Simulation summary

When N on O's site next to Si on Al's site in theta-Al2O3 (C2/m) (charge +1, at a 3-fold site of O, C1 symmetry, atom: the defect's Si, with 3 O and 1 N as neighbours) is calculated with r2SCAN, the Einstein frequency along the stiffest axis (all other atoms fixed) is 664 cm^-1, the Einstein-oscillator wavenumber ν̃_E for one atom vibrating along its second-stiffest axis in an otherwise rigid lattice is 645 cm^-1 and the single-atom vibrational frequency in the softest direction with all other atoms frozen is 592 cm^-1.
We ran r2SCAN on Mg on Ga's site next to interstitial F in wurtzite GaN (P63mc) (charge 0, Cs symmetry, atom: the defect's Mg, with 1 F, 4 N and 2 Ga as neighbours) and found that its Einstein frequency along the stiffest axis (all other atoms fixed) is 450 cm^-1, its Einstein-oscillator wavenumber ν̃_E for one atom vibrating along its second-stiffest axis in an otherwise rigid lattice is 446 cm^-1 and its single-atom vibrational frequency in the softest direction with all other atoms frozen is 380 cm^-1.
We ran RPBE on a Si dopant on a B site complexed with a C dopant on a B site in hexagonal boron nitride (at the measured lattice, charge 0, C1 symmetry, atom: the defect's C, with 3 N as neighbours) and found that its Einstein frequency along the stiffest axis (all other atoms fixed) is 1258 cm^-1.
When a vacancy of P next to interstitial H in zinc-blende GaP (F-43m) (charge +2, C3v symmetry, atom: the defect's H, with 1 Ga as neighbours) is calculated with r2SCAN, the Einstein frequency along the stiffest axis (all other atoms fixed) is 1542 cm^-1, the Einstein-oscillator wavenumber ν̃_E for one atom vibrating along its second-stiffest axis in an otherwise rigid lattice is 532 cm^-1 and the single-atom vibrational frequency in the softest direction with all other atoms frozen is 529 cm^-1.
We ran r2SCAN on an Y dopant on a Hf site complexed with a Si-on-Hf antisite defect in tetragonal hafnium orthosilicate (I41/amd, no. 141) (charge -1, Cs symmetry, atom: the defect's Si, with 5 O and 1 Si as neighbours) and found that its Einstein frequency along the stiffest axis (all other atoms fixed) is 499 cm^-1, its Einstein-oscillator wavenumber ν̃_E for one atom vibrating along its second-stiffest axis in an otherwise rigid lattice is 487 cm^-1 and its single-atom vibrational frequency in the softest direction with all other atoms frozen is 368 cm^-1.
We ran PBEsol at r2SCAN's lattice on an O dopant on a N site complexed with a C dopant on a N site in wurtzite aluminum nitride (charge 0, Cs symmetry, atom: the defect's C, with 4 Al as neighbours) and found that its Einstein frequency along the stiffest axis (all other atoms fixed) is 772 cm^-1.
We ran r2SCAN on a P-on-In antisite defect complexed with an O dopant on a P site in zinc-blende indium(III) phosphide (F-43m, no. 216) (charge +3, C3v symmetry, atom: the defect's P, with 1 O and 3 P as neighbours) and found that its Einstein frequency along the stiffest axis (all other atoms fixed) is 671 cm^-1, its Einstein-oscillator wavenumber ν̃_E for one atom vibrating along its second-stiffest axis in an otherwise rigid lattice is 347 cm^-1 and its single-atom vibrational frequency in the softest direction with all other atoms frozen is 347 cm^-1.
We ran r2SCAN on F at an interstitial site complexed with a Mg dopant on a Si site in 4H-silicon carbide (4H polytype, charge -1, C1 but nearly Cs symmetry, atom: the defect's F, with 1 C and 1 Mg as neighbours) (remark: the structure changed as it relaxed; further local modes may be missing) and found that its Einstein frequency along the stiffest axis (all other atoms fixed) is 824 cm^-1, its Einstein-oscillator wavenumber ν̃_E for one atom vibrating along its second-stiffest axis in an otherwise rigid lattice is 236 cm^-1 and its single-atom vibrational frequency in the softest direction with all other atoms frozen is 123 cm^-1.
When substitutional O complexed with substitutional O in cubic carbon (Fd-3m, no. 227) (charge -2, C2h symmetry, atom: one of the defect's two O, with 2 C as neighbours) is calculated with r2SCAN, the Einstein frequency along the stiffest axis (all other atoms fixed) is 970 cm^-1, the Einstein-oscillator wavenumber ν̃_E for one atom vibrating along its second-stiffest axis in an otherwise rigid lattice is 785 cm^-1 and the single-atom vibrational frequency in the softest direction with all other atoms frozen is 448 cm^-1.
We ran r2SCAN on a Si dopant on a Zr site complexed with a Ge dopant on a Zr site in monoclinic zirconium oxide (P21/c, no. 14) (charge +1, C1 symmetry, atom: the defect's Si, with 4 O as neighbours) and found that its Einstein frequency along the stiffest axis (all other atoms fixed) is 655 cm^-1, its Einstein-oscillator wavenumber ν̃_E for one atom vibrating along its second-stiffest axis in an otherwise rigid lattice is 602 cm^-1 and its single-atom vibrational frequency in the softest direction with all other atoms frozen is 525 cm^-1.